DFT results

At the r2SCAN+rVV10 level, a full inhibitor layer of acetic acid (bound by AcOH + OH* → C2H3O2* + H2O) on disordered RuO2 layer on Ru(0001), with 3.8 OH per nm² (a model of ruthenium's native oxide) (inhibitor coverage 3.8 nm⁻² (molecules), 1.57 nm² cell) (remark: one patch of a glass that a learned potential made; sensitive to the site) shows a mean O-Ru bond length to the surface of 2.13 Å, a mean Bader (QTAIM) charge of a molecule's largest adsorbed fragment of -0.52 e and a change in cell dipole moment relative to the uninhibited surface, positive with the positive end outward of 0.94 e Å.

According to r2SCAN+rVV10, a full inhibitor layer of hexafluoroacetylacetone (enol) (bound by Hhfac → C5HO2F6* + ½ H2) on clean Ru(0001) (inhibitor coverage 2.5 nm⁻² (molecules), 1.57 nm² cell) has a mean O-Ru bond length to the surface of 2.15 Å, a mean C-Ru bond length to the surface of 2.24 Å, a mean Bader (QTAIM) charge of a molecule's largest adsorbed fragment of -1.22 e and a change in cell dipole moment relative to the uninhibited surface, positive with the positive end outward of -0.36 e Å.